Calculated properties

- cubic WVNbTa [F-43m, No. 216]: PET-OMat-S (machine-learned potential) frequency of the lowest Γ-point optical mode (negative values denote imaginary frequencies) 150.7 1/cm
- AlB2PAs2 [Imm2]: DFT-PBEsol frequency of the lowest Γ-point optical mode (negative values denote imaginary frequencies) 141.1 1/cm